DFT results

Crystal & Space group & Method & Compressional wave speed in the polycrystal [km s⁻¹] & Transverse elastic wave velocity v$_{t}$ of the polycrystalline material [km s⁻¹] & Elastic Debye temperature [K] \\
\hline
La$_{3}$B$_{3}$N & P-1 & PBEsol, from the elastic constants & 4.69 & 2.72 & 334 \\
Ca2Cu6Pt7AuO24 & P-1 & r2SCAN+U, from the elastic constants & 5.80 & 2.90 & 438 \\